Simulation summary

orthorhombic Ag1 Ba1 Bi1 Pd1 Sb1 (Pma2) (at p = 4.5 GPa) was studied in DFT (PBEsol), where its DOS within ~0.4 eV of E$_{F}$ equals 0.368 states/eV per atom.
tetragonal Ni1 P2 Si1 (P$\bar{4}$m2) (+0.5% biaxial strain parallel to (001)) was studied in DFT (PBEsol), where its V/N equals 16.6 Å^3/atom.
Within DFT (PBEsol), monoclinic Ag1 Co2 Ni1 (P2$_{1}$/m) is found to have a DOS within ~0.2 eV of E$_{F}$ of 1.067 states/eV per atom, a spin polarisation of the electronic states near the Fermi level of -69.57 %, a G$_{VRH}$ of 74.33 GPa, a polycrystalline Young's modulus (Hill) of 196.5 GPa, a maximum local spin moment of 1.734 μB and a Voigt-Reuss-Hill Poisson ratio ν$_{VRH}$ of 0.322.
Within DFT (PBEsol), 2H-ScCuO$_{2}$ ([11$\bar{2}$0], [1$\bar{1}$00] shear strain component = +3%) is found to have an E$_{strain}$ of 2.578 meV per atom and a τ of 2.194 GPa.
cubic I6 Rb2 Se1 (Fm$\bar{3}$m) was studied in DFT (r2SCAN), where its compression modulus equals 12 GPa.
monoclinic Ru7 Sc1 Zr1 (Cm) (cell parameters taken from ZrScFe$_{7}$) was studied in DFT (PBEsol), where its calculated electronic band gap equals 0.00 eV.
Within hybrid DFT (HSE06), monoclinic Ga2 Hf3 Ni4 Sb2 Zr1 (C2) (uniaxial [001] strain of +1.2%) is found to have a longest Sb bond length in the first coordination shell of 2.584 Å and an average strain perpendicular to the loading direction of -0.277 %.
Within CHGNet 0.3.0 (machine-learned potential), KMnVF6 (P312) (-1% biaxial strain in the (0001) plane) is found to have an E$_{strain}$ of 0.502 meV per atom and an average in-plane stress (σ$_{xx}$ + σ$_{yy}$)/2 (tensile > 0) of -0.478 GPa.
trigonal Ag1 Sc1 Se2 (P3m1) was studied in SevenNet-l3i5+D3(BJ) (machine-learned potential), where its ΔH$_{f}$ equals -1.06 eV atom⁻¹.
rhombohedral Se3 Ti2 (R$\bar{3}$m) (uniaxial [11$\bar{2}$0] strain of +1%) was studied in DFT-LDA, where its calculated electronic band gap equals 0.00 eV.
tetragonal Ba1 La2 O6 Sn1 (P4/mmm) was studied in r2SCAN+rVV10 (remark: doubtful: it includes the strain energy of another functional's geometry), where its ΔH$_{f}$ equals -2.23 eV atom⁻¹.
monoclinic Al4 Se5 Te1 (C2) was studied in DFT (PBEsol), where its average of the 6 shortest interatomic distances from the Al site equals 2.598 Å.